compound	case	theory	remark	infrared intensity per cell for polarization perpendicular to the surface [km/mol]
α-cristobalite SiO2(101) surface with 4.9 single silanol groups per nm²	band of the O-H stretch of weakly hydrogen-bonded OH bonded to Si (the higher in wavenumber of 2 such; 2 modes per cell) at the reacting site before the step O-H* + SiMe2(NMe2)2 → O-SiMe(NMe2)2* + CH4, slab model with a cell area of 1.6 nm²	r2SCAN+rVV10	not checked against measurements	8.4
amorphous InGaZnO4 with 6.9 OH per nm²	band of the bend of OH bonded to Ga and W (the higher in wavenumber of 2 such; one mode per cell) at the reacting site before the step O-H* + O-WF5* → (O)2WF4* + HF (earlier: WF6 binds at O-H and loses F as HF), 1.2 nm² cell	rev-vdW-DF2	not checked against measurements; one small patch, and a learned potential made the glass	15
bare beta-Si3N4 (0001)	band of the C-H stretch of CH3 bonded to N (the higher in wavenumber of 2 such; one mode per cell) at the reacting site after the step SiMe3(NMe2) → SiMe3* + NMe2*, slab model with a cell area of 1.5 nm²	r2SCAN+rVV10	not checked against measurements; the product may have lower forms	0.5
Si(100)-(2×1), with one NH2 and one H on each dimer, and every NH2 on the same side of the row	band of the Si-N stretch of NH bonded to Mo and Si (mixed with the Mo-N stretch of NH bonded to Mo and Si; the higher in wavenumber of 2 such; one mode per cell) at the reacting site after the step N-H* + MoO2Cl2 → N-MoO2Cl* + HCl, 1.2 nm² cell	r2SCAN+rVV10	not checked against measurements; the product may have lower forms	70